Computed values

## the aqueous cleavage of the Si-O bond of Si(OH)3-OAs(OH)2 (a cluster model of arsenic-doped oxide) by acid hydrolysis with H3O⁺, 3 further explicit waters, etchant at 1 mol/L, associative path
ωB97M-V/C-PCM//B3LYP-D4 results
remark: this method missed its lab check; probably too high, as the hydronium must stay beside the bond
Gibbs free energy of the reactant complex relative to the separated reactants at 25 °C: 27.6 kJ mol⁻¹
Gibbs energy of activation for TS1 measured from the separated reactants (Si-O formation and H transfer, 25 °C): 73.8 kJ mol⁻¹
free energy of the adduct intermediate relative to the isolated reactants at 25 °C: 73.6 kJ mol⁻¹
ΔG(TS2, Si–O cleavage + H transfer) vs. separated reactants at 25 °C: 76.5 kJ mol⁻¹
G_rel of the product complex (25 °C, reference: infinitely separated reactants): 38.5 kJ mol⁻¹

## aqueous oxidation of the Si-As bond of SiH2(OH)-AsH2 (a cluster model of arsenic-doped silicon) by H2O2, with 3 extra water molecules treated explicitly, 1 mol L⁻¹ etchant, oxidation via a multistep mechanism
LC-ωPBE-D3(BJ)/SMD//B3LYP-D4 results
remark: this method missed its lab check
Gibbs free energy of the reactant complex relative to the separated reactants at 25 °C: 22.2 kJ mol⁻¹
free energy of the adduct intermediate relative to the isolated reactants at 25 °C: 72.6 kJ mol⁻¹
Gibbs energy of the second transition state relative to the separated reactants (As-O forms, Si-As breaks, O-O breaks and 2 H transfers, 25 °C): 113.9 kJ/mol
G_rel of the product complex (25 °C, reference: infinitely separated reactants): -361.5 kJ mol⁻¹

## reaction in which H₂O₂ in water oxidizes the germanium–silicon bond of the SiGe model cluster GeH₂(OH)-SiH₃, with 3 extra water molecules treated explicitly, 1 mol L⁻¹ etchant, oxidation via a multistep mechanism
r2SCAN-D4/SMD//B3LYP-D4 results
remark: this method missed its lab check
Gibbs free energy of the reactant complex relative to the separated reactants at 25 °C: 15.6 kJ mol⁻¹
ΔG_TS1 vs. isolated reactants (Si–O bond making plus 2 H transfers, T = 25 °C): 64.9 kJ mol⁻¹
free energy of the intermediate before bond cleavage with respect to the isolated reactants at 25 °C: 56.3 kJ mol⁻¹
Gibbs energy of the second transition state relative to the separated reactants (Ge-O forms, Ge-Si breaks, O-O breaks and 2 H transfers, 25 °C): 60.1 kJ/mol
G_rel of the product complex (25 °C, reference: infinitely separated reactants): -428.2 kJ mol⁻¹

## Si-C bond-breaking step in wet etching of low-k OSG (modeled by the Si(OH)₃-CH₃ cluster) by HF plus H₃O⁺ in water, with 3 extra water molecules treated explicitly, 1 mol L⁻¹ preassembled etchant, via an associative pathway
r2SCAN-D4/SMD//B3LYP-D4 results
remark: this method missed its lab check
Gibbs free energy of the reactant complex relative to the separated reactants at 25 °C: 16.9 kJ mol⁻¹
ΔG_TS1 vs. isolated reactants (Si–F bond making plus 3 H transfers, T = 25 °C): 60.6 kJ mol⁻¹
free energy of the adduct intermediate relative to the isolated reactants at 25 °C: 21.6 kJ mol⁻¹
ΔG(TS2) vs. separated reactants (Si–C scission, 2 H transfers, 25 °C): 142.4 kJ mol⁻¹
G_rel of the product complex (25 °C, reference: infinitely separated reactants): -90.0 kJ mol⁻¹

## aqueous oxidation of the Si-Si bond of Si(GeH3)(SiH3)(OH)-SiH3 (a cluster model of SiGe) by HO2⁻, with 3 extra water molecules treated explicitly, 1 mol L⁻¹ etchant, oxidation via a multistep mechanism
PBE0-D3(BJ)/SMD//B3LYP-D4 results
remark: this method missed its lab check
Gibbs free energy of the reactant complex relative to the separated reactants at 25 °C: -20.2 kJ mol⁻¹
G(TS1) − G(separated reactants) for Si–O formation at 25 °C: 23.6 kJ mol⁻¹
free energy of the adduct intermediate relative to the isolated reactants at 25 °C: 0.1 kJ mol⁻¹
TS2 free energy relative to the sum of the isolated reactants (Si-O forms as Si-Si and O-O break with H transfer, T = 25 °C): 8.0 kJ mol⁻¹
G_rel of the product complex (25 °C, reference: infinitely separated reactants): -511.0 kJ mol⁻¹

## reaction of HF with Y(OH)₂(H₂O)–OY(OH)₂(H₂O) (model compound for Y₂O₃) that cleaves the Y–O linkage in aqueous solution, explicit solvation by 3 further H2O, 1 mol dm⁻³ etchant, mechanism in which the metal first coordinates the new ligand
LC-ωPBE-D3(BJ)/SMD//B3LYP-D4 results
remark: this method missed its lab check; includes the metal's uptake of water; the metal may hold too few waters; forms with a further bridge, which can be much lower, were left out
Gibbs free energy of the reactant complex relative to the separated reactants at 25 °C: -95.0 kJ mol⁻¹
G(TS1) − G(separated reactants) for Y–F formation at 25 °C: -77.2 kJ mol⁻¹
Gibbs free energy change from the separated reactants to the bond-intact intermediate bearing a new non-water ligand on the metal center at 25 °C: -113.3 kJ mol⁻¹
free energy of the second transition state (Y–O bond breaking) relative to the isolated reactants at 25 °C: -80.5 kJ mol⁻¹
G_rel of the product complex (25 °C, reference: infinitely separated reactants): -90.3 kJ mol⁻¹

## OH⁻-induced Si–N scission of Si(OSiH₃)₂(OH)-NHSiH₃ (SiON cluster model) in water, with 3 extra explicit water molecules and 1 M etchant, via an associative route
PBE0-D3(BJ)/SMD//B3LYP-D4 results
remark: this method missed its lab check
Gibbs free energy of the reactant complex relative to the separated reactants at 25 °C: -8.5 kJ mol⁻¹
Gibbs energy of activation for TS1 measured from the separated reactants (Si-O formation and H transfer, 25 °C): 42.1 kJ mol⁻¹
ΔG for forming the first intermediate, an adduct, from the separate reactants at 25 °C: 6.3 kJ mol⁻¹
G_rel of the 2nd TS (H transfer, 25 °C, reference: reactants at infinite separation): 38.9 kJ mol⁻¹
relative Gibbs energy of the adduct INT2 (25 °C, separated reactants as zero): 33.9 kJ mol⁻¹
G_rel of the product complex (25 °C, reference: infinitely separated reactants): -43.3 kJ mol⁻¹

## reaction of H₂SO₄ with WO₂(OH)–OWO₂OH (model compound for WO₃) that cleaves the W–O linkage in aqueous solution, explicit solvation by 3 extra waters, 1 molar etchant in preassociated form, bond from metal to entering group formed first
r2SCAN-D4/SMD//B3LYP-D4 results
remark: this method missed its lab check; includes the metal's uptake of water; the metal may hold too few waters; forms with a further bridge, which can be much lower, were left out
Gibbs free energy of the reactant complex relative to the separated reactants at 25 °C: -8.4 kJ mol⁻¹
G(TS1) − G(separated reactants) for W–O formation at 25 °C: 2.2 kJ mol⁻¹
free-energy difference at 25 °C (first intermediate, with the bond intact and a non-water entering group attached to the metal, minus separated reactants): -28.8 kJ mol⁻¹
ΔG(separated reactants → transition state 2) for forming the W–O bond at 25 °C: -7.9 kJ mol⁻¹
ΔG(IM2) relative to isolated reactants (bond unbroken, new metal-bound group other than H₂O, T = 25 °C): -19.1 kJ mol⁻¹
Gibbs energy ΔG of the W–O bond-breaking transition state TS3 at 25 °C referenced to infinitely separated reactants: 13.8 kJ mol⁻¹

## aqueous-phase Si–F hydrolysis of Si(OH)F₂-F by H2O, model with 3 extra explicit waters, reacting associatively in pure water
ωB97M-V/SMD//B3LYP-D4 results
remark: this method missed its lab check
Gibbs free energy of the reactant complex relative to the separated reactants at 25 °C: 10.2 kJ mol⁻¹
G(TS1) − G(separated reactants) for Si–O formation at 25 °C: 22.1 kJ mol⁻¹
ΔG for forming the first intermediate, an adduct, from the separate reactants at 25 °C: 6.5 kJ mol⁻¹
relative Gibbs energy of the adduct INT2 (25 °C, separated reactants as zero): 9.0 kJ mol⁻¹
Gibbs energy ΔG of the Si–F bond-breaking transition state TS3 at 25 °C referenced to infinitely separated reactants: 32.3 kJ mol⁻¹
G_rel of the product complex (25 °C, reference: infinitely separated reactants): 13.9 kJ mol⁻¹

## the aqueous cleavage of the Si-N bond of SiF3-NHSi(OH)3 (a cluster model of silicon nitride) by HF with H3O⁺, 3 further explicit waters, etchant at 1 mol/L, its parts already together, associative path
ωB97M-V/SMD//B3LYP-D4 results
remark: this method missed its lab check
Gibbs free energy of the reactant complex relative to the separated reactants at 25 °C: 22.8 kJ mol⁻¹
Gibbs energy of activation for TS1 measured from the separated reactants (Si-F formation and H transfer, 25 °C): 35.5 kJ mol⁻¹
ΔG for forming the first intermediate, an adduct, from the separate reactants at 25 °C: 14.4 kJ mol⁻¹
G_rel of the 2nd TS (H transfer, 25 °C, reference: reactants at infinite separation): 25.8 kJ mol⁻¹
relative Gibbs energy of the adduct INT2 (25 °C, separated reactants as zero): -20.7 kJ mol⁻¹
G(TS3) − ΣG(isolated reactants) for Si–O bond making with H transfer at 25 °C: -8.3 kJ mol⁻¹

## Si-Si bond scission (Si cluster model: Si(SiH₃)F₂-SiH₃, etchant: 2 × HF, solvent: water), with 3 extra water molecules treated explicitly, 1 mol L⁻¹ preassembled etchant, via an associative pathway
PBE0-D3(BJ)/SMD//B3LYP-D4 results
remark: this method missed its lab check
Gibbs free energy of the reactant complex relative to the separated reactants at 25 °C: 28.2 kJ mol⁻¹
G(TS1) − G(separated reactants) for Si–F formation at 25 °C: 31.4 kJ mol⁻¹
free energy of the adduct intermediate relative to the isolated reactants at 25 °C: 29.3 kJ mol⁻¹
free energy of the second transition state (Si–Si bond breaking, 3 hydrogen transfers) with respect to the isolated reactants at 25 °C: 92.9 kJ mol⁻¹
G_rel of the product complex (25 °C, reference: infinitely separated reactants): -91.0 kJ mol⁻¹

## the aqueous oxidation of the Ge-Ge bond of GeH(GeH3)F-GeH3 (a cluster model of germanium) by HO2⁻, 3 further explicit waters, etchant at 1 mol/L, multistep oxidation
PBE0-D3(BJ)/SMD//B3LYP-D4 results
remark: this method missed its lab check
Gibbs free energy of the reactant complex relative to the separated reactants at 25 °C: 21.8 kJ mol⁻¹
free energy of the adduct intermediate relative to the isolated reactants at 25 °C: -5.7 kJ mol⁻¹
relative Gibbs energy of TS2 at 25 °C (forming Ge–O, breaking Ge–Ge and O–O, separated reactants = 0): 63.4 kJ mol⁻¹
G_rel of the product complex (25 °C, reference: infinitely separated reactants): -355.6 kJ mol⁻¹

## Si–N bond-breaking reaction between H₃PO₄ and Si(NH₂)F₂-NHSiH₃ (silicon nitride in the cluster approximation) under aqueous conditions, with 3 extra explicit water molecules and 1 M etchant, via an associative route
PBE0-D3(BJ)/SMD//B3LYP-D4 results
remark: this method missed its lab check
Gibbs free energy of the reactant complex relative to the separated reactants at 25 °C: 14.8 kJ mol⁻¹
ΔG for forming the first intermediate, an adduct, from the separate reactants at 25 °C: -33.0 kJ mol⁻¹
ΔG(separated reactants → transition state 2) for forming the Si–O bond at 25 °C: 3.4 kJ mol⁻¹
relative Gibbs energy of the adduct INT2 (25 °C, separated reactants as zero): -14.9 kJ mol⁻¹
Int3 adduct free energy vs. free reactants (25 °C): -49.8 kJ mol⁻¹
ΔG of adduct intermediate IM4 with respect to the separate reactants at 25 °C: -65.0 kJ mol⁻¹

## reaction of H₃PO₄ with Ga(OH)F(H₂O)–OGa(OH)₂(H₂O) (model compound for Ga₂O₃) that cleaves the Ga–O linkage in aqueous solution, explicit solvation by 3 further H2O, 1 mol dm⁻³ etchant, mechanism in which the metal first coordinates the new ligand
r2SCAN-D4/SMD//B3LYP-D4 results
remark: this method missed its lab check; includes the metal's uptake of water; the metal may hold too few waters; forms with a further bridge, which can be much lower, were left out
Gibbs free energy of the reactant complex relative to the separated reactants at 25 °C: -21.8 kJ mol⁻¹
Gibbs energy of activation for TS1 measured from the separated reactants (Ga-O formation and H transfer, 25 °C): -5.8 kJ mol⁻¹
Gibbs free energy change from the separated reactants to the bond-intact intermediate bearing a new non-water ligand on the metal center at 25 °C: -62.7 kJ mol⁻¹
free energy of the second transition state (Ga–O bond breaking) relative to the isolated reactants at 25 °C: -16.3 kJ mol⁻¹
G_rel of the product complex (25 °C, reference: infinitely separated reactants): -29.9 kJ mol⁻¹

## reaction of HCl with InCl₂(H₂O)–SbH₂ (model compound for InSb) that cleaves the In–Sb linkage in aqueous solution, explicit solvation by 3 extra waters, 1 molar etchant in preassociated form, bond from metal to entering group formed first
PBE0-D3(BJ)/SMD//B3LYP-D4 results
remark: this method missed its lab check; includes the metal's uptake of water; the metal may hold too few waters
Gibbs free energy of the reactant complex relative to the separated reactants at 25 °C: 5.4 kJ mol⁻¹
G(TS1) − G(separated reactants) for In–Cl formation at 25 °C: 26.4 kJ mol⁻¹
free-energy difference at 25 °C (first intermediate, with the bond intact and a non-water entering group attached to the metal, minus separated reactants): -17.4 kJ mol⁻¹
ΔG(TS2, 2 H transfers) vs. separated reactants at 25 °C: 60.8 kJ mol⁻¹
ΔG(IM2) relative to isolated reactants (bond unbroken, new metal-bound group other than H₂O, T = 25 °C): 32.5 kJ mol⁻¹
G_rel of the product complex (25 °C, reference: infinitely separated reactants): 25.9 kJ mol⁻¹

## aqueous cleavage of the Si-Si bond of SiH(OSiH3)2-SiH3 (a cluster model of silicon's native oxide) by F⁻, with 3 extra explicit water molecules and 1 M etchant, via an associative route
PBE0-D3(BJ)/SMD//B3LYP-D4 results
remark: this method missed its lab check
Gibbs free energy of the reactant complex relative to the separated reactants at 25 °C: 39.6 kJ mol⁻¹
G(TS1) − G(separated reactants) for Si–F formation at 25 °C: 46.9 kJ mol⁻¹
ΔG for forming the first intermediate, an adduct, from the separate reactants at 25 °C: 31.3 kJ mol⁻¹
G(INT2) − G(separated reactants) at 25 °C (bond broken, new group on the center): 47.8 kJ mol⁻¹
relative Gibbs energy of the third transition state (Si-O bond formation, 25 °C, separated reactants = 0): 61.6 kJ mol⁻¹
free energy of the third intermediate, with the bond cleaved and a new group attached to the centre, with respect to the isolated reactants at 25 °C: 58.9 kJ mol⁻¹

## Si–O bond cleavage in Si(OH)₃-OSn(OH)₃ (tin silicate cluster model) by HF with H₃O⁺ in aqueous solution, with 3 extra water molecules treated explicitly, 1 mol L⁻¹ preassembled etchant, via an associative pathway
ωB97M-V/C-PCM//B3LYP-D4 results
remark: this method missed its lab check; includes the metal's uptake of water; the metal may hold too few waters; forms with a further bridge, which can be much lower, were left out
Gibbs free energy of the reactant complex relative to the separated reactants at 25 °C: -84.0 kJ mol⁻¹
Gibbs energy of activation for TS1 measured from the separated reactants (Si-F formation and H transfer, 25 °C): -30.8 kJ mol⁻¹
ΔG for forming the first intermediate, an adduct, from the separate reactants at 25 °C: -45.5 kJ mol⁻¹
ΔG(TS2, 2 H transfers) vs. separated reactants at 25 °C: -37.4 kJ mol⁻¹
relative Gibbs energy of the adduct INT2 (25 °C, separated reactants as zero): -69.0 kJ mol⁻¹
Gibbs energy ΔG of the Si–O bond-breaking transition state TS3 at 25 °C referenced to infinitely separated reactants: -42.1 kJ mol⁻¹

## wet chemical oxidation of the Si-Si bond of SiH₂(SiH₃)-SiH₃ (Si cluster model) with aqueous Cl₂, extra explicit H2O: 3, etchant: 1 mol/L, mechanism: one-step oxidation
ωB97M-V/C-PCM//B3LYP-D4 results
remark: this method missed its lab check
Gibbs free energy of the reactant complex relative to the separated reactants at 25 °C: 33.1 kJ mol⁻¹
Gibbs energy of the transition state relative to the separated reactants (Si-O forms, Si-Cl forms, Si-Si breaks, Cl-Cl breaks and 2 H transfers, 25 °C): 106.2 kJ/mol
G_rel of the product complex (25 °C, reference: infinitely separated reactants): -344.6 kJ mol⁻¹

## hydrolysis of the Ge–O bond in the GeO₂ cluster model Ge(OH)₃-OGeH₃ by H2O in aqueous solution, model with 3 extra explicit waters, reacting associatively in pure water
PBE0-D3(BJ)/SMD//B3LYP-D4 results
remark: this method missed its lab check
Gibbs free energy of the reactant complex relative to the separated reactants at 25 °C: 11.1 kJ mol⁻¹
ΔG for forming the first intermediate, an adduct, from the separate reactants at 25 °C: 36.2 kJ mol⁻¹
relative Gibbs energy of the adduct INT2 (25 °C, separated reactants as zero): 61.9 kJ mol⁻¹
Int3 adduct free energy vs. free reactants (25 °C): 38.1 kJ mol⁻¹
ΔG(isolated reactants → Ge–O cleavage TS4) at 25 °C: 39.6 kJ mol⁻¹
G_rel of the product complex (25 °C, reference: infinitely separated reactants): 14.4 kJ mol⁻¹

## reaction of HCl with Si(OH)₃–OSiH₃ (model compound for SiO₂) that cleaves the Si–O linkage in aqueous solution, with 3 extra water molecules treated explicitly, 1 mol L⁻¹ preassembled etchant, via an associative pathway
DLPNO-CCSD(T)/CBS//B3LYP-D4 plus ωB97M-V/SMD solvation results
remark: this method missed its lab check
Gibbs free energy of the reactant complex relative to the separated reactants at 25 °C: 13.9 kJ mol⁻¹
ΔG_TS1 vs. isolated reactants (Si–Cl bond making plus 2 H transfers, T = 25 °C): 85.8 kJ mol⁻¹
free energy of the second transition state (Si–O bond breaking) relative to the isolated reactants at 25 °C: 86.9 kJ mol⁻¹
G_rel of the product complex (25 °C, reference: infinitely separated reactants): 49.6 kJ mol⁻¹

## the aqueous cleavage of the Si-C bond of Si(OH)3-CH2SiH3 (a cluster model of SiC or SiCO) by OH⁻, 3 further explicit waters, etchant at 1 mol/L, associative path
r2SCAN-D4/SMD//B3LYP-D4 results
remark: this method missed its lab check
Gibbs free energy of the reactant complex relative to the separated reactants at 25 °C: -13.3 kJ mol⁻¹
G(TS1) − G(separated reactants) for Si–O formation at 25 °C: 40.9 kJ mol⁻¹
free energy of the adduct intermediate relative to the isolated reactants at 25 °C: 29.2 kJ mol⁻¹
ΔG(isolated reactants → transition state 2) for Si–C cleavage accompanied by H transfer at 25 °C: 86.8 kJ mol⁻¹
G_rel of the product complex (25 °C, reference: infinitely separated reactants): -97.0 kJ mol⁻¹

## the aqueous cleavage of the Ga-O bond of Ga(OH)2(H2O)-OGa(OH)2(H2O) (a cluster model of Ga2O3) by H2PO4⁻, 3 further explicit waters, etchant at 1 mol/L, a path on which the metal first binds the new group
ωB97M-V/SMD//B3LYP-D4 results
remark: this method missed its lab check; includes the metal's uptake of water; the metal may hold too few waters; forms with a further bridge, which can be much lower, were left out
Gibbs free energy of the reactant complex relative to the separated reactants at 25 °C: -18.7 kJ mol⁻¹
G(TS1) − G(separated reactants) for Ga–O formation at 25 °C: 3.3 kJ mol⁻¹
Gibbs free energy change from the separated reactants to the bond-intact intermediate bearing a new non-water ligand on the metal center at 25 °C: -37.4 kJ mol⁻¹
free energy of the second transition state (Ga–O bond breaking) relative to the isolated reactants at 25 °C: -15.2 kJ mol⁻¹
G_rel of the product complex (25 °C, reference: infinitely separated reactants): -18.4 kJ mol⁻¹

## Si(CH₃)₂(NH₂)–NHSiH₃ + H2O (aqueous Si–N cleavage assisted by H₃PO₄, SiCN cluster model), with 3 extra explicit water molecules and 1 M etchant, via an associative route
PBE0-D3(BJ)/SMD//B3LYP-D4 results
remark: this method missed its lab check
Gibbs free energy of the reactant complex relative to the separated reactants at 25 °C: -27.2 kJ mol⁻¹
G(TS1) − G(separated reactants) for Si–O formation at 25 °C: 16.6 kJ mol⁻¹
ΔG for forming the first intermediate, an adduct, from the separate reactants at 25 °C: 3.2 kJ mol⁻¹
ΔG(TS2, 2 H transfers) vs. separated reactants at 25 °C: 16.7 kJ mol⁻¹
relative Gibbs energy of the adduct INT2 (25 °C, separated reactants as zero): -31.6 kJ mol⁻¹
Gibbs energy ΔG of the Si–N bond-breaking transition state TS3 at 25 °C referenced to infinitely separated reactants: -19.0 kJ mol⁻¹

## wet chemical oxidation of the Si-Si bond of Si(SiH₃)₂(OH)-SiH₃ (Si cluster model) with aqueous H₂O₂, no further explicit waters, etchant at 1 mol/L, one-step oxidation
ωB97M-V/SMD//B3LYP-D4 results
remark: this method missed its lab check
Gibbs free energy of the reactant complex relative to the separated reactants at 25 °C: 21.5 kJ mol⁻¹
G_rel of the product complex (25 °C, reference: infinitely separated reactants): -511.3 kJ mol⁻¹